{"formula": "Gd on a Si(001) substrate", "xc": "r²SCAN", "interfacial energy [J/m^2]": -2.05}
{"formula": "CuZn on a c-BN(001) substrate", "xc": "r²SCAN", "interfacial energy [J/m^2]": 4.80}
{"formula": "PtSn on GaN(10-10)", "xc": "r²SCAN", "interfacial energy [J/m^2]": 1.65}
{"formula": "Re on an O-terminated diamond(110) substrate", "xc": "r²SCAN", "interfacial energy [J/m^2]": 0.86}
{"formula": "ZrSi2 on a Si(110) substrate, with Bi segregated at the interface", "xc": "r²SCAN", "interfacial energy [J/m^2]": 1.48}
{"formula": "GdSi on a BP(110) substrate", "xc": "r²SCAN", "interfacial energy [J/m^2]": 0.88}
{"formula": "Cr on a N-terminated diamond(001) substrate", "xc": "r²SCAN", "interfacial energy [J/m^2]": 3.05}
{"formula": "ScAg on a GaN(000-1) substrate", "xc": "r²SCAN", "interfacial energy [J/m^2]": -0.31}